formula; space group; system; functional; remark; result
InCo15Mg16Ge16; No. 121; -; DFT (r2SCAN); -; formation energy -0.18 eV/atom
Hg2SiO4; No. 62; -; a search for surface states (r2SCAN); -; "theoretical reach of empty surface states into the gap 0.00 eV; theoretical reach of filled surface states into the gap 0.01 eV; theoretical part of the gap that surface states fill 0.01 eV"
CaLa2TiO6; P21/c; (111) surface; r2SCAN+rVV10; -; ionization energy 5.78 eV
Ru16PbBa7O48; No. 162; -; DFT (r2SCAN); -; net magnetic moment 0.00 μB/atom
GaCo3; No. 194; (11-20) facet; DFT (r2SCAN); -; work function 4.53 eV
Mo2Ce2C3; No. 12; -; DFT (r2SCAN); -; volume 15.2 Å³/atom
RhAgTe4; No. 14; (010) facet; RPBE; on (010), next to Rh and Te; energy of O2's fragments side by side in RPBE -0.47 eV
Ru2MgSi; No. 63; -; DFT (r2SCAN); -; volume 14.2 Å³/atom
UPt8; I4/mmm; neutral Pt vacancy, Pt-rich; r2SCAN+rVV10; -; formation energy 0.94 eV
Al3PtPd3Si; No. 146; -; DFT (r2SCAN); -; formation energy -0.87 eV/atom
GaAu2Te3; No. 9; -; DFT (r2SCAN); -; net magnetic moment 0.00 μB/atom
ordered Hf0.5Zr0.5S3; No. 6; -; optB86b-vdW; -; net magnetic moment 0.00 μB/atom
AlIrSc; No. 62; (201) facet; DFT (r2SCAN); -; work function 3.94 eV
Zr4MoZn3; P4/mmm; -; DFT (r2SCAN); -; "surface energy of the lowest termination of the easiest face 1.34 J/m²; work function of the lowest termination of the easiest face 3.28 eV"
Bi4ZnPu2; No. 115; -; DFT (r2SCAN); -; formation energy -0.48 eV/atom
ScSbO3; Pmmn; -; DFT (r2SCAN); -; formation energy -2.32 eV/atom
Nb3Ta2C4; No. 12; point defect He_i; DFT (r2SCAN); -; "binding energy of one added He atom -3.50 eV; volume that one added He atom takes up 7.9 Å³; change of the cell's net moment with one He atom added 0.00 μB"
Al2Fe3B2; No. 65; NSP calculation; DFT (r2SCAN); -; formation energy -0.17 eV/atom
NiAs-type PtSb; P63/mmc; -; DFT (r2SCAN); -; "shear modulus 34 GPa; Young's modulus 95 GPa"
CaCd7O8; Fmm2; -; hybrid DFT (HSE06); -; net magnetic moment 0.00 μB/atom
MgAg12Zn6; R-3; (0001) surface; DFT (r2SCAN); -; surface energy 0.91 J/m2
zirconium monoboride; No. 166; -; DFT (r2SCAN); -; net magnetic moment 0.00 μB/atom
Ir4Mn; No. 87; -; DFT (r2SCAN); -; formation energy -0.19 eV/atom
PtY2Si; No. 38; (001) facet; DFT (r2SCAN); -; surface energy 0.95 J/m2